CaCo4Te4O12Cl2 [C2/c] was studied in r²SCAN+U+rVV10, where its band gap pressure coefficient equals -40.2 meV/GPa, its calculated ∂E_g/∂(ln V) equals 1.52 eV, its d(log moment)/d(log volume) equals 0.03 and its modulus of hydrostatic compression equals 37.7 GPa.

Al3Ni2Y5 [Cmcm] was studied in r2SCAN meta-GGA, where its partial DOS of Y 4d states at E_F per eV and Y atom equals 0.92, its partial DOS of Ni 3d states at E_F per eV and Ni atom equals 0.40 and its partial DOS of Al 3p states at E_F per eV and Al atom equals 0.42.

Al2Y2La [P4/mbm] was studied in r2SCAN meta-GGA, where its ħω_p (intraband, unscreened) equals 2.73 eV, its smallest principal value of unscreened ħω_p equals 2.33 eV, its energy of the lowest plasmon mode equals 12.53 eV, its −ε_1/ε_2 at 633 nm equals 0.25, its α_s (opaque sample) equals 41 % and its luminous transmittance T_lum for a 10 nm thin film equals 34 %.

AgRhCs2H6 [P-3m1] was studied in HSE06 hybrid DFT, where its calculated band gap equals 3.72 eV.

Within r²SCAN+U, FeZn2TeO6 [P1] is found to have an atomic volume of 10.9 Å³/atom.

Within r2SCAN meta-GGA, AlCu2Pd4La [R-3m] is found to have a mean Bader basin volume V_Bader of La of 21.3 Å³, a mean Bader basin volume V_Bader of Pd of 19.8 Å³, a mean Bader basin volume V_Bader of Cu of 13.2 Å³ and a mean Bader basin volume V_Bader of Al of 6.1 Å³.

PtHg2Tl2Br8 [C2/m] was studied in r²SCAN+rVV10, where its VBM-referenced center of mass of the occupied Pt 5d partial DOS equals -1.54 eV, its number of 4p electrons per bromine atom in filled states equals 5.4 and its VBM-referenced center of mass of the occupied Br 4p partial DOS equals -2.51 eV.

Al2Ga2Ca [I4/mmm] was studied in r2SCAN meta-GGA, where its ħω_p (intraband, unscreened) equals 4.66 eV, its smallest principal value of unscreened ħω_p equals 3.20 eV, its energy of the lowest plasmon mode equals 13.94 eV, its α_s (opaque sample) equals 42 %, its luminous transmittance T_lum for a 10 nm thin film equals 12 % and its bandwidth of hyperbolic dispersion equals 0.36 eV.